| crystal | symmetry | theory | formation energy [eV per atom] |
|---|---|---|---|
| Rb₂NiNp₃O₁₂ | C2/m | r²SCAN+U | -2.43 |
| Hf₂O | Pnnm | r²SCAN | -1.88 |
| Mo₂FePt | P4/mmm | r²SCAN | -0.06 |
| Cu₃Ni₃Se₈ | R3̄m | r²SCAN | -0.27 |
| TaMnAl | Imma | r²SCAN | -0.31 |
| V₃Ga₄ | P4/nmm | r²SCAN | -0.26 |
| KLi2AsO4 | I-42m | r²SCAN | -1.98 |
| C₁₄H₁₀BrN₃ | Cc | r²SCAN+rVV10 | 0.08 |
| CaPtAl4Ge2 | R-3m | r²SCAN | -0.68 |
| NaZn₂InCl₆ | C2/c | r²SCAN+rVV10 | -1.45 |
| Mn₃CrTe₄ | P3̄m1 | r²SCAN | -0.48 |
| Rh₂InGa₂ | P4/mbm | r²SCAN | -0.52 |
| Li₄Pd₃Si | R32 | r²SCAN | -0.54 |
| LaHfSbO6 | P312 | r²SCAN | -2.95 |
| Ba₄Sr₅Ir | I4/mmm | r²SCAN | -0.09 |
| CsRb₂O | C2/c | r²SCAN+rVV10 | -0.82 |